Q: What does r²SCAN molecular dynamics give for the recoil ejection of Ti from the surface of clean TiN(100) after replacing N with 3 F at 1.4 nm⁻² (Ti kicked along the outward surface normal with 9.235 eV, bonded by 4 Ti-N and 1 Ti-F bonds, 2.04 Å beneath the topmost atom, 0.71 nm² supercell, T = 0 K, single trajectory)?
A: The restoring force on Ti at 87.82 fs is 0.92 eV/Å, the restoring force on Ti at 107.47 fs is 0.87 eV/Å, the restoring force on Ti at 132.73 fs is 0.47 eV/Å and the restoring force on Ti at 160.8 fs is 0.18 eV/Å.